DFT results

HSE06 at r2SCAN's lattice predicts that B on C's site next to B on Si's site in 3C-SiC in F-43m (3C polytype, charge -1, C3v symmetry) has a d_avg(B–C) for the defect B nearest to C (3 C neighbors) of 1.696 Å and a d_avg(B–Si) for the defect B nearest to Si (3 Si neighbors) of 1.934 Å.
PBE0-D3(BJ) on r2SCAN+rVV10 geometries gives the reaction Ge-O + CH3OH → Ge-OCH3 + H-O of one molecule with one Ge-O bond in GeO2 with an amorphous structure (at one 1.75 Å bond picked for a low transition state, with the attacked Ge bonded to 4 O, and the leaving O to 2 Ge at an angle of 113° to the bond) (remark: barely checked against measurements; a learned potential made the glass; probably about 0.2 eV too low, to judge by coupled cluster on molecules; the attacked bond doesn't fully break) a reaction barrier measured from the free molecule and the empty glass of -0.07 eV and a reaction barrier measured from the molecule's most stable state beside the bond of 0.54 eV.
B2GP-PLYP-D3(BJ)//ωB97X-D3(BJ) predicts that the gas-phase ion-pair formation e⁻ + Pd(MeCp)(allyl) → Pd(allyl)⁺ + MeCp⁻ + e⁻ (remark: not checked against measurements) has a thermochemical threshold at 0 K of 8.00 eV.
RPBE//rev-vdW-DF2 predicts that surface decomposition of AlH3* to AlH2* + H* on the Al termination of Ni2Al3(10-11) has a reaction barrier measured from the adsorbed reactant of 0.34 eV and a transition-state energy referenced to the vapour-phase reactant of -1.61 eV.
RPBE//rev-vdW-DF2 gives CH3C(C)C(C)CH2(a) → CH2C(C)C(C)CH2(a) + H(a) on RuAl(110)-Al/Ru a reaction barrier measured from the adsorbed reactant of 0.83 eV.
HSE06 on r2SCAN geometries gives MgZnO2 (Pmc21) with Nb on 6.25% of the Mg sites (1.3×10²¹ cm⁻³) (ordered alloy, periodic array of neutral dopants, at the undoped r2SCAN lattice, no spin-orbit coupling) (remark: not checked against measurements) a Fermi energy EF above the conduction-band minimum (CBM) of 1.119 eV.
DFT (r2SCAN) gives interstitial platinum (Pt_i) diffusion in rhodium monosilicide (RhSi) in Pnma (axes b < a < c) (remark: not checked against measurements) an activation energy for migration in the [010] direction of 0.93 eV, a migration energy for three-dimensional diffusion of 2.25 eV, a transition-state solution energy of Pt, highest saddle, vs. elemental bulk Pt of 3.62 eV, an energy of the true interstitial relative to the lowest-energy configuration, in which it occupies a host site of 0.35 eV and a migration barrier for purely interstitial diffusion, without occupying a host lattice site of 1.41 eV.
r2SCAN molecular dynamics predicts that the recoil ejection of MoBr from the surface of initially clean Mo(110) with 7.2 Br atoms added per nm² (kick along the outward normal to the group MoBr as a whole with ligands that it shared with its neighbours, which has 10 Mo-Mo, 1 Mo-Br and 2 Br-Mo bonds to the surface and whose Mo lies 2.07 Å below the highest atom, 0.84 nm² cell at 0 K, one trajectory after a recoil of 11.04 eV) has a restoring force on MoBr at 15.76 fs of 3.67 eV/Å, a restoring force on MoBr at 32.77 fs of 5.15 eV/Å, a restoring force on MoBr at 51.35 fs of 2.97 eV/Å, a restoring force on MoBr at 71.94 fs of 2.30 eV/Å, a restoring force on MoBr at 99 fs of 2.06 eV/Å and a restoring force on MoBr at 128.31 fs of 1.76 eV/Å.